| compound | space group | method | remark | formation energy referenced to the Immm phases of Mg₃Zn₂ and Mg₃Cd₂ [meV per atom] |
|---|---|---|---|---|
| monoclinic Mg-Zn-Cd compound Mg₆ZnCd₃ | Cm | HSEsol | doubtful: the cell and its end members may not have kept one structure | 5.564 |
| monoclinic Mg-Zn-Cd compound Mg₃ZnCd | Cm | HSEsol | doubtful: the cell and its end members may not have kept one structure | 7.451 |